The reaction C2H4(g) → C2H4* (addition to dangling bonds; one C atom bonds to the bare site) at a bare C atom on otherwise H-covered (000-1) surface of 4H-SiC (with an H-terminated C neighbour, 0.98 nm² supercell) was studied in r2SCAN+rVV10, where its new C-C bond length in the product equals 1.58 Å. The reaction C2H4(g) → C2H4* (addition to dangling bonds; one C atom bonds to the bare site) at a bare C atom on diamond (111) (H-terminated apart from the reacting site) (with an H-terminated C neighbour, 0.88 nm² supercell) was studied in r2SCAN+rVV10, where its new C-C bond length in the product equals 1.60 Å.